{"formula": "Ni5Pt4Ru2Fe2", "sg": "No. 8", "xc": "PBEsol", "total magnetic moment per atom [μ_B/atom]": 0.7}
{"formula": "Al3Cu2Co", "sg": "No. 123", "xc": "r²SCAN+SOC", "total magnetic moment per atom [μ_B/atom]": 0.1}